| Formula | System | Method | Remark | Mean Bader charge of the cations in cation layer 7 from the higher-vacuum-level face [e] | Mean Bader charge of the cations in cation layer 8 from the higher-vacuum-level face [e] |
|---|---|---|---|---|---|
| unsupported 8-cation-layer ZrO₂ (110) slab cleaved from the cubic Fm-3m phase | 36 Å² surface cell, 3 H₂O added to each of the top and bottom faces | r2SCAN+rVV10 | not checked against measurements; the film left that phase as it relaxed, and what it became depends on the search; some molecules are loosely bound and turn easily; sensitive to the arrangement of H | 2.68 | 2.70 |